Calculated properties

Compound  System  Functional  Remark  Vertical ionization energy from occupied level 1 (counted from the HOMO, degenerate levels as one) [eV]  Vertical ionization energy from occupied level 2 (counted from the HOMO, degenerate levels as one) [eV]  Vertical ionization energy from occupied level 3 (counted from the HOMO, degenerate levels as one) [eV]  Vertical ionization energy from occupied level 4 (counted from the HOMO, degenerate levels as one) [eV]  Vertical ionization energy from occupied level 5 (counted from the HOMO, degenerate levels as one) [eV]  Vertical ionization energy from occupied level 6 (counted from the HOMO, degenerate levels as one) [eV]
gaseous CrOCl3  name: trichlorooxochromium  G0W0@ωB97X-D3(BJ)//ωB97X-D3(BJ)  not checked against measurements  10.8  11.7  11.9  11.9  12.2  13.1